Computed values

Task: estimate the r2SCAN+U result for TiMo<sub>7</sub>(P<sub>2</sub>O<sub>7</sub>)<sub>8</sub> (P-1).
Answer: formation energy from the elements -2.4 eV atom⁻¹

Q: What does r2SCAN+rVV10 give for Co2Ir (Cmcm)?
A: The formation energy from the elements is 0.0 eV atom⁻¹.